First-principles data

rev-vdW-DF2 gives the reaction Rh(acac)(CO)2* → Rh(acac)(CO)* + CO* on Rh(111) precovered with 5.1 C2H5 per nm² (1.57 nm² cell, acac: acetylacetonate) (remark: this method missed its lab check on clean surfaces' barriers) an activation barrier relative to the adsorbed reactant of 0.28 eV, a transition-state energy referenced to the vapour-phase reactant of -1.37 eV and a ΔEa,app (covered − clean), with gas-phase reference states of 1.66 eV.

optB88-vdW//rev-vdW-DF2 gives the splitting of adsorbed H2 into 2 adsorbed hydrogen atoms on the iridium (111) surface carrying 7.8 NH species per square nanometer (1.03 nm² cell) (remark: the same calculation in rev-vdW-DF2 missed its lab check on clean surfaces' barriers; the layer rearranges into a lower form than its reference; the layer has a lower arrangement that the search missed; the barrier may be too high, as the path starts above the reactants' lowest state; counts from the reactant's rearranged layer; the top may be too high, as its layer is in a higher form than the reactant's; the saddle is mainly another motion than the bond's breaking) an activation barrier relative to the adsorbed reactant of 0.68 eV.